Simulation summary

r2SCAN predicts that the (100) surface of Nb2O3 (C2/c) (8.2 Å film) has a density of states within about 0.2 eV of the Fermi energy of 0.247 states/eV per atom.

r2SCAN gives the (101) surface of Ti4Rh5Al (P4/mmm) (5.7 Å film) a density of states within about 0.2 eV of the Fermi energy of 0.846 states/eV per atom.

PBEsol gives a (001) slab of Sn₂In (about 7 Å thick, with silicon in place of the outermost tin) (remark: doubtful) a density of states within about 0.2 eV of the Fermi energy of 0.421 states/eV per atom.

r2SCAN predicts that a (100) film of LaPdSb2 (about 9 Å thick, with As for the outermost Sb) has a density of states within about 0.2 eV of the Fermi energy of 0.509 states/eV per atom.

r2SCAN gives ZnPt₇Si₂(100) surface (I4/mmm) (film thickness 5.9 Å) a density of states within about 0.2 eV of the Fermi energy of 0.539 states/eV per atom.

r2SCAN+D3(BJ)-ATM predicts that RhTa₅(110) surface (P4/mmm) (film thickness 4.6 Å) has a density of states within about 0.2 eV of the Fermi energy of 1.296 states/eV per atom.

LDA gives a (110) slab of CoIr₂Ge₄ (slab thickness of about 10 Å, surface indexed in the ordered cell) a density of states within about 0.2 eV of the Fermi energy of 0.623 states/eV per atom.

vdW-DF2 gives a (101) film of Mg5PdAg4 (about 13 Å thick ({510} on the underlying cubic axes)) a density of states within about 0.2 eV of the Fermi energy of 0.333 states/eV per atom.